First-principles data

The etch step (*Si)GeH(OH)2 + HCl(g) → *SiH + GeHCl(OH)2(g) (HCl breaking the last Ge-Si back bond) on Si(111), with one H on each top Si atom (1.15 nm² cell) was studied in rev-vdW-DF2//r2SCAN+rVV10 (remark: r2SCAN+rVV10 missed its lab check on barriers), where its activation energy from the adsorbed state equals 1.50 eV, its relative TS energy (separated reactants = 0) equals 1.12 eV and its backward barrier from the surface-bound products equals 1.57 eV.
Within HSE06-D3(BJ)//r2SCAN+rVV10, the reaction As (adatom) + P (top layer) → As (top layer) + P (adatom) (an adatom's exchange into the top layer) on adsorbate-free GaP(110) (1.25 nm² cell) (remark: not checked against measurements; a lower path may exist) is found to have an energy barrier of 1.15 eV and a reverse barrier of 0.70 eV.
Within rev-vdW-DF2//r2SCAN+rVV10, the reaction O-Ru(EtCp)* + O3 → O-Ru(EtCpO3)* (oxidant's insertion; following O-H* + Ru(EtCp)(dmpd) → O-Ru(EtCp)* + Hdmpd; the grafted Ru is bonded to one O and one OH of the surface; dmpd = 2,4-dimethylpentadienyl) on α-cristobalite SiO2(101) with single silanols (one OH per surface Si) at 4.9 per nm² (1.63 nm² cell) (remark: not checked against measurements; a spin crossing wasn't calculated; its electronic state is in doubt; one determinant describes ozone poorly; the surface has already gained unpaired spins) is found to have an activation energy from the adsorbed state of 0.83 eV and an overall energy barrier (largest rise from any state to a later one) of 0.83 eV.
Within RPBE//r2SCAN+rVV10, the ligand transfer O* + PCl3 → O-PCl2* + Cl*, which hands Cl to a top Hf atom (originally bonded to 6 O) on bare monoclinic HfO2(-111) (1.31 nm² cell) (remark: not checked against measurements; the ligand ends on another atom) is found to have an activation energy from the adsorbed state of 0.07 eV, a transition-state energy vs. reactants at infinite separation of 0.40 eV, a reverse barrier of 1.51 eV and an overall barrier (largest rise from any state to a later one) of 0.40 eV.
The reaction Hhfac → hfac* + H* (by O-H scission, opening one of the surface's Si-N bonds; Hhfac = hexafluoroacetylacetone (enol)) on amorphous Si3N4 surface with 4.3 NH2 nm⁻² and 4.3 NH nm⁻² (1.16 nm² cell) was studied in r2SCAN+rVV10 (remark: this method missed its lab check on barriers; its edge-sharing tetrahedra may be unusually reactive; one patch of a glass that a learned potential made; the slab has a lower form), where its activation barrier from the adsorbed state equals 0.16 eV, its ETS − E(separated reactants) equals -0.70 eV and its largest step barrier relative to a minimum on the path equals 0.45 eV.
The etch step (*Ge)2(*GeH)GeH + HCl(g) → (*Ge)2(*GeH)GeCl + H2(g) (HCl replacing H) on Ge(100)-(2×1):H with one H per dimer atom (1.28 nm² cell) was studied in HSE06-D3(BJ)//r2SCAN+rVV10 with a ωB97M-V cluster correction (remark: r2SCAN+rVV10 missed its lab check on barriers), where its activation energy from the adsorbed state equals 1.30 eV, its relative TS energy (separated reactants = 0) equals 1.10 eV, its backward barrier from the surface-bound products equals 1.80 eV and its ΔE_overall (maximum of later-state minus earlier-state energy, incl. desorption) equals 1.30 eV.
Within r2SCAN+rVV10, the reaction O-H* + Ru(cymene)(chd) → O-Ru(cymene)(chd·H)* (Ru(cymene)(chd) = (1,3-cyclohexadiene)(p-cymene)ruthenium) on amorphous TiO2 surface with an OH density of 4.1 nm⁻² (1.46 nm² cell) (remark: this method missed its lab check on barriers; a lower path may exist; one patch of a glass that a learned potential made) is found to have an activation barrier from the adsorbed state of 0.43 eV and an ETS − E(separated reactants) of -0.86 eV.
Within HSE06-D3(BJ)//r2SCAN+rVV10, the reaction Ge2H6 → GeH2(GeH3)* + H* (opening one of the surface's Si-Ge bonds) on dimerized (100) face of Si0.5Ge0.5 (2×1 reconstruction, every dimer atom singly H-terminated) (1.22 nm² cell) (remark: r2SCAN+rVV10 missed its lab check on barriers; one random arrangement of the alloy) is found to have an activation barrier from the adsorbed state of 2.07 eV and an ETS − E(separated reactants) of 1.51 eV.
Within r2SCAN+rVV10, the reaction Mo(PhEt)2 → C16H19Mo* + H* (by C-H scission, on the surface's metal atoms; Mo(PhEt)2 = bis(ethylbenzene)molybdenum) at a full inhibitor layer of butylphosphonic acid (bound by BuPO3H2 → PC4H10O3* + ½ H2; 5.6 per nm²), less one molecule per cell, on clean TiN(100) (1.78 nm² cell) (remark: not checked against measurements; from a constrained structure, not a true saddle; its electronic state is in doubt) is found to have an activation barrier from the adsorbed state of 3.29 eV.
Within RPBE//r2SCAN+rVV10, the ligand transfer O* + CCl4 → O-CCl3* + Cl*, which hands Cl to a top Al atom (originally bonded to 3 O) on adsorbate-free amorphous Al2O3 (1.11 nm² cell) (remark: not checked against measurements; one patch of a glass that a learned potential made) is found to have an activation energy from the adsorbed state of 0.31 eV, a transition-state energy vs. reactants at infinite separation of 0.62 eV, a reverse barrier of 1.97 eV and an overall barrier (largest rise from any state to a later one) of 0.63 eV.